First-principles data

Within ωB97M(2)//PBE0-D3(BJ), the gas-phase reaction Sn(iBu)4 → Sn(iBu)3 + iBu is found to have a bond dissociation enthalpy at 298 K of 289.7 kJ/mol.
Within ωB97M-V//PBE0-D3(BJ), the gas-phase reaction FeI → Fe + I (remark: unsure, as CCSD(T) disagrees; a ground state's spin is unsure) is found to have a bond dissociation enthalpy at 298 K of 210.7 kJ/mol, a Gibbs free energy change of the reaction at 298 K and 1 bar of 183 kJ/mol, a Gibbs free energy change of the reaction at 500 K and 1 bar of 164 kJ/mol and a Gibbs free energy change of the reaction at 700 K and 1 bar of 144 kJ/mol.
the gas-phase reaction WO2Cl2 → WO2Cl + Cl was studied in CCSD(T)//PBE0-D3(BJ), where its bond dissociation enthalpy at 298 K equals 439.0 kJ/mol.
the gas-phase reaction SiCl3(dmae) → SiCl3 + dmae (dmae: 2-dimethylaminoethoxo) was studied in CCSD(T)//PBE0-D3(BJ) (remark: not checked against measurements), where its bond dissociation enthalpy at 298 K equals 505.0 kJ/mol.
Within r2SCAN-D4//PBE0-D3(BJ), the gas-phase reaction In(OiPr) → In + OiPr (remark: not checked against measurements; spin-orbit coupling is treated only roughly) is found to have a bond dissociation enthalpy at 298 K of 327.8 kJ/mol.
the gas-phase reaction Al(SMe)3 → Al(SMe)2 + SMe was studied in ωB97M-V//PBE0-D3(BJ) (remark: not checked against measurements), where its bond dissociation enthalpy at 298 K equals 374.2 kJ/mol, its Gibbs free energy change of the reaction at 298 K and 1 bar equals 320 kJ/mol, its Gibbs free energy change of the reaction at 500 K and 1 bar equals 281 kJ/mol and its Gibbs free energy change of the reaction at 700 K and 1 bar equals 242 kJ/mol.
Within ωB97M-V//PBE0-D3(BJ), the gas-phase reaction Y(OtBu)3 → Y(OtBu)2 + OtBu (remark: not checked against measurements) is found to have a bond dissociation enthalpy at 298 K of 470.5 kJ/mol, a Gibbs free energy change of the reaction at 298 K and 1 bar of 422 kJ/mol, a Gibbs free energy change of the reaction at 500 K and 1 bar of 385 kJ/mol and a Gibbs free energy change of the reaction at 700 K and 1 bar of 348 kJ/mol.
the gas-phase reaction WCl5(NH3) → WCl5 + NH3 was studied in CCSD(T)//PBE0-D3(BJ) (remark: spin-orbit coupling is treated only roughly), where its bond dissociation enthalpy at 298 K equals 113.4 kJ/mol.
Within PBE0-D3(BJ), the gas-phase reaction SnCl2(PMe3) → SnCl2 + PMe3 (remark: not checked against measurements) is found to have a bond dissociation enthalpy at 298 K of 115.6 kJ/mol and an entropy change of the reaction at 298 K and 1 bar of 154 J/(mol K).
Within r2SCAN-D4//PBE0-D3(BJ), the gas-phase reaction ZnH(OMe) → Zn(OMe) + H is found to have a bond dissociation enthalpy at 298 K of 330.4 kJ/mol.
the gas-phase reaction ZrCp2H2 → ZrCp2H + H was studied in ωB97M-V//PBE0-D3(BJ) (remark: not checked against measurements), where its bond dissociation enthalpy at 298 K equals 288.2 kJ/mol, its Gibbs free energy change of the reaction at 298 K and 1 bar equals 250 kJ/mol, its Gibbs free energy change of the reaction at 500 K and 1 bar equals 223 kJ/mol and its Gibbs free energy change of the reaction at 700 K and 1 bar equals 196 kJ/mol.
the gas-phase reaction ZnMe(OH) → Zn(OH) + Me was studied in ωB97M(2)//PBE0-D3(BJ) (remark: the same calculation in ωB97M-V missed its lab check), where its bond dissociation enthalpy at 298 K equals 321.9 kJ/mol.